First-principles data

Cu2GeSe2S [Cmc2_1, no. 36] by an optimally tuned hybrid with spin-orbit coupling => theoretical band gap 1.3 eV
Sn16SbB7F56 [Cm, no. 8] by r2SCAN+rVV10 => volume 16 Å^3/atom
Pr4SbTe3 [I4/mmm, no. 139] by r2SCAN => K_0 59 GPa
Hf2Ti3N5 [R-3m] by r2SCAN => shear modulus 181 GPa, Young's modulus E 446 GPa
Mg2CdS3 [C2/m] by r2SCAN+rVV10 => ρ 3.88 g/cm^3, energy above the lowest-energy combination of other phases 34 meV per atom, cohesive energy per atom 3.72 eV per atom
Ti6CN [P-31c] by LDA => spin-fluctuation contribution μ_s to the electron-electron repulsion 0.30
TiTaGe [P4/nmm] by r2SCAN => ρ 9.79 g/cm^3, cohesive energy per atom 5.99 eV per atom, DOS at E_F 0.572 per eV per atom
Zn2GeO4 [Pnma, no. 62] by HSE06 => theoretical band gap 4.0 eV [experimental value: Zn2GeO4 (R-3): band gap 4.68 eV]
tetragonal SiS2 [I-42d, no. 122], (1 0 1) surface plane by r2SCAN => γ_surf 0.8 J/m²
In15Ge16TcTe48 [C2, no. 5] by r2SCAN+rVV10 (remark: the magnetic order is undecided) => maximum local moment m_max 1.55 μB, saturation magnetization 0.01 T, energy of the lowest non-ferromagnetic order relative to the ferromagnetic state 0.0 meV per magnetic atom
BaSb2Se4 [P21/c] by r2SCAN+rVV10 => ρ 5.59 g/cm^3, energy above the lowest-energy combination of other phases -19 meV per atom, cohesive energy per atom 3.60 eV per atom
Ruddlesden–Popper Ti2Sr3O7 [I4/mmm, no. 139] by r2SCAN+U => magnetic moment per atom 0.0 μB per atom
Al3Fe [P4_2/mnm, no. 136] by r2SCAN => E_form -0.2 eV per atom [experimental value: Al3Fe (C2/m): formation enthalpy -105 kJ/mol (298 K)]
AlCdAsSe [R3m, no. 160] by r2SCAN+rVV10 => theoretical band gap 0.0 eV
La4Cu3O4S4 [I-42m], (114) surface by r2SCAN => γ_surf 0.7 J/m²
Zr3Hf [P6_3/mmc, no. 194] by r2SCAN => mean formation energy of a set of vacancies 2.20 eV
ZnKPO4 [Pna2_1, no. 33] by r2SCAN+rVV10 => ρ 3.34 g/cm^3, energy above the lowest-energy combination of other phases 10 meV per atom, cohesive energy per atom 4.84 eV per atom
Hf2RbN3 [I4/mmm, no. 139] by HSE06 => theoretical direct gap E_g^dir 2.39 eV, theoretical fundamental gap including spin–orbit effects 2.28 eV
SnPtDy2 [P2_1/m, no. 11] by r2SCAN+rVV10 => E_form -1.1 eV per atom
Au3Ba6Sb [P2_1/m, no. 11], (1 0 -1) surface plane by r2SCAN => γ_surf 0.4 J/m²
Ir7Cr3 [P2_1/m, no. 11] by r2SCAN => magnetic moment per atom 0.0 μB per atom
NiTiP [Pnma, no. 62], helium interstitial by r2SCAN => change in total cell magnetisation on addition of one helium atom 0.00 μB
Zn23Gd6 [Fm-3m, no. 225] by r2SCAN+rVV10 => magnetic moment per atom 0.0 μB per atom
TiBaN2 [P4/nmm, no. 129] by HSE06 => E_form -1.4 eV per atom